{"compound": "Zr2Nb4C3As3", "space_group": "C2/c", "method": "r²SCAN", "mean Bader basin volume (Zr) [Å³]": 12.3, "mean Bader basin volume (Nb) [Å³]": 12.9, "mean Bader basin volume (C) [Å³]": 13.0, "mean Bader basin volume (As) [Å³]": 21.5}
{"compound": "tetragonal Ba₂AuAl₄Si₃", "space_group": "P-4m2, no. 115", "method": "r²SCAN", "mean Bader basin volume (Ba) [Å³]": 25.3, "mean Bader basin volume (Au) [Å³]": 30.9, "mean Bader basin volume (Al) [Å³]": 11.1, "mean Bader basin volume (Si) [Å³]": 31.3}
{"compound": "K3NaOs2O8", "space_group": "P-3m1", "method": "r²SCAN", "mean Bader basin volume (K) [Å³]": 19.4, "mean Bader basin volume (Na) [Å³]": 8.0, "mean Bader basin volume (Os) [Å³]": 14.0, "mean Bader basin volume (O) [Å³]": 17.5}
{"compound": "La2IrZn3Ge4", "space_group": "P-4m2", "method": "r²SCAN", "mean Bader basin volume (La) [Å³]": 22.2, "mean Bader basin volume (Ir) [Å³]": 23.3, "mean Bader basin volume (Zn) [Å³]": 15.1, "mean Bader basin volume (Ge) [Å³]": 20.2}